First-principles data

Ru (P63/mmc), jump of one solute Zr atom into a neighboring Ru vacancy, 2.64 Å jump with fractional vector 0.33, 0.67, 0.5; LAK + a wind-force scattering model (remark: the same calculation in r2SCAN missed its lab check; its sign is often wrong in transition metals); electron-wind coefficient K = Z*_wind ρ for current along the jump (negative for a push along the electron flow): 90 μΩ·cm
W (Im-3m), jump of one solute Hf atom into a neighboring W vacancy, 2.74 Å jump with fractional vector 0.5, 0.5, 0.5; LAK + a wind-force scattering model (remark: the same calculation in r2SCAN missed its lab check; its sign is often wrong in transition metals); electron-wind coefficient K = Z*_wind ρ for current along the jump (negative for a push along the electron flow): 37 μΩ·cm
molybdenum (Im-3m, no. 229), vacancy-mediated jump of one Ru solute atom into an adjacent vacant Mo site, jump vector (0.5, 0.5, 0.5) in fractional coordinates, jump length 2.73 Å; RPBE + a wind-force scattering model (remark: the same calculation in r2SCAN missed its lab check; its sign is often wrong in transition metals); electron-wind coefficient K = Z*_wind ρ for current along the jump (negative for a push along the electron flow): -147 μΩ·cm
aluminum (Fm-3m, no. 225), vacancy-mediated jump of one Mo solute atom into an adjacent vacant Al site, jump vector (0, 0.5, 0.5) in fractional coordinates, jump length 2.83 Å; RPBE + a wind-force scattering model (remark: the same calculation in r2SCAN missed its lab check); electron-wind coefficient K = Z*_wind ρ for current along the jump (negative for a push along the electron flow): -1550 μΩ·cm
Ag (Fm-3m), jump of one solute Pt atom into a neighboring Ag vacancy, 2.9 Å jump with fractional vector 0, 0.5, 0.5; RPBE + a wind-force scattering model (remark: the same calculation in r2SCAN missed its lab check); electron-wind coefficient K = Z*_wind ρ for current along the jump (negative for a push along the electron flow): -241 μΩ·cm